First-principles data

## C28H12F4N4O2S2 (P-1, #2), under 3 GPa pressure
PET-MAD-S 1.6+D3(BJ) (machine-learned potential) results
lowest optical phonon at the zone centre (negative if imaginary): 61.49 cm⁻¹

## CuFe2Zr2 (C2/c, #15)
PET-OMat-S (machine-learned potential) results
shear modulus (Hill average): 39.56 GPa
Young's modulus (Hill average): 108.1 GPa
Poisson's ratio (Hill average): 0.366
longitudinal speed of sound in a polycrystal: 4.972 km/s
transverse speed of sound in a polycrystal: 2.284 km/s
elastic Debye temperature: 306.2 K

## Nb2PtV (P42/mmc, #131), ferromagnetic order
LDA results
remark: doubtful: it includes the strain energy of another functional's geometry
formation energy: -0.4 eV per atom

## Sc2TiAs3 (I4/mmm)
LDA results
density of states within about 0.2 eV of the Fermi level: 0.442 states/eV per atom

## ClCsOTl2 (P4/mbm, #127)
PBEsol results
density of states within about 0.4 eV of the Fermi level: 0.121 states/eV per atom

## Ag3SSe3Ta (R3m, #160), -2% isotropic strain within the (11-20) plane
PBEsol results
volume: 27 Å³ per atom

## BaClSe (C2/m, #12), constrained to the BaSCl lattice
PBEsol results
mean electron effective mass: 0.98 electron masses

## Cl5MoORb2 (I4mm, #107)
PBEsol+DMFT results
largest lasting moment of a d shell in the paramagnet: 0.934 μB
largest instantaneous moment of a d shell: 1.734 μB

## C10H10O4Te2 (P-1, #2), under 1 GPa pressure
r2SCAN+D4+SOC results
mean electron effective mass: 1.36 electron masses

## FeNi2Pd3 (Cmmm, #65)
LDA results
net magnetic moment: 0.9 μB per atom

## ScBi (Pm-3m)
LDA results
density of states within about 0.2 eV of the Fermi level: 1.459 states/eV per atom

## Ca3NbO9TaZn (P3m1, #156)
PBEsol results
theoretical smallest direct gap: 3.249 eV